DFT results

Formula	Symmetry	Theory	Mean effective mass of conduction electrons from one-shot GW [m_e]
Au$_{2}$SnO$_{3}$	P2$_{1}$2$_{1}$2$_{1}$, orthorhombic	G₀W₀@r²SCAN, with spin-orbit coupling where it matters, averaged at 300 K, over all directions	0.703